Simulation summary

With ωB97X-D3(BJ), we obtain for the vapor-phase ligand metathesis of RuF5 with BCl3 giving RuClF4 and BCl2F a molar reaction entropy Δ$_{r}$S at T = 298 K and p = 1 bar of 6.4 J/(mol K) and a ΔZPE_rxn of 1.6 kJ/mol.
Calculations on the gas-phase ligand exchange CoCl2 + SiH3N(CH3)2 → Co(N(CH3)2)Cl + SiH3Cl with ωB97X-D3(BJ) yield a molar reaction entropy Δ$_{r}$S at T = 298 K and p = 1 bar of 14.5 J/(mol K) and a ΔZPE_rxn of -3.3 kJ/mol.